crystal; space group; functional; result
Ca7(CN2)3F8; C2/m; r2SCANh; "calculated direct gap Eg^dir 5.60 eV; mass per unit volume 2.72 g cm⁻³; energy relative to competing phases 29 meV atom⁻¹"
orthorhombic VMgO₃; Cmcm; r2SCAN+U; calculated direct gap Eg^dir 2.53 eV
tetragonal Pb₅SeS₄; I4/m; HSE06; calculated direct gap Eg^dir 0.85 eV
rhombohedral SnCd₃Hg₃TlAs₃Se₁₂; R3; HSE06; calculated direct gap Eg^dir 2.56 eV